Computed values

- H at the (310)[001] Σ5 STGB of bcc W, interstitial occupancy, solute areal density of 3.15×10¹⁴ cm⁻²: DFT-r2SCAN shortest H–W interatomic distance 1.95 angstrom, Bader charge on the hydrogen solute -0.46 e, additional expansion perpendicular to the boundary plane vs. the clean boundary 0.03 angstrom